Computed values

Task: estimate the r2SCAN result for BiSc3 in I4/mmm.
Answer: abs. cross section per particle volume (small sphere in water, 400–700 nm) 16 μm²/μm³ and abs. cross section per particle volume (small sphere in water, 700–1350 nm) 6.8 μm²/μm³

Task: estimate the r²SCAN+rVV10 result for Bi2AuAgSr2 in P3m1.
Answer: abs. cross section per particle volume (small sphere in water, 400–700 nm) 13 μm²/μm³ and abs. cross section per particle volume (small sphere in water, 700–1350 nm) 2.1 μm²/μm³